Computed values

Q: What does AM05 give for Nb2Os3Sn2 in R3m?
A: The formation energy is -0.1 eV/atom.

Task: estimate the r²SCAN result for ZrRuCoGa in F-43m.
Answer: formation energy -0.5 eV/atom

Task: estimate the MACE-MPA-0 (machine-learned potential) result for Ir6CrZr in P4/mmm.
Answer: formation energy -0.4 eV/atom

Task: estimate the PET-OMat-S (machine-learned potential) result for Al3Cu2Co2 in I4mm.
Answer: formation energy -0.3 eV/atom